Calculations on PtRaBr3Cl3 (Cm, monoclinic) with HSE06 yield an energy of mixing from RaPtCl6 and RaPtBr6 in the R-3m structure of 3.786 meV/atom.